Computed values

* RuZrSr2O6 (P4/mmm): r²SCAN+rVV10 (remark: not the ground state) density of electronic states g(E) within roughly 0.2 eV on either side of the Fermi level 0.202 states/eV per atom, spin polarization P close to the Fermi level -87.05 %, largest local magnetic moment (spin contribution) 1.563 Bohr magnetons
* Pd3Co3FeMn (Pmmm), in the unit cell of MnFeCo3Ni3: LDA average distance from each atom to its closest neighbor 2.367 Å, ⟨d⟩ from the Pd site to its 12 NNs 2.437 Å
* YLaO3 (Cm), +1% isotropic strain within the (001) plane: LDA (remark: doubtful: the differences between the cells may be largely numerical noise or rounding) conduction-band effective mass 1.08 m₀
* SnSi4 (Imma): GFN1-xTB (tight binding) cell volume per atom 23.7 A^3/atom
* Mo2WNbS8 (Imm2), -0.5% isotropic strain within the (010) plane: r²SCAN+SOC density of electronic states g(E) within roughly 0.4 eV on either side of the Fermi level 0.210 states/eV per atom
* MoIr (R-3m), +3% biaxial strain in the (0001) plane: PBE+SOC density of electronic states g(E) within roughly 0.2 eV on either side of the Fermi level 0.840 states/eV per atom, Fermi velocity averaged over the Fermi surface 5.771 10⁵ m/s
* MgSiAs2 (P3m1): MACE-MPA-0 (machine-learned potential) single-crystal elastic constant C44 12.74 GPa, Poisson's ratio (Hill) 0.374, longitudinal sound velocity vl (polycrystalline) 4.261 km s⁻¹, polycrystalline transverse sound velocity 1.910 km s⁻¹, Debye temperature from elastic constants 218.7 K
* MnAuSrAs2 (I-4m2): GGA-PBEsol density of electronic states g(E) within roughly 0.2 eV on either side of the Fermi level 0.273 states/eV per atom, spin polarization P close to the Fermi level 48.15 %, largest local magnetic moment (spin contribution) 3.673 Bohr magnetons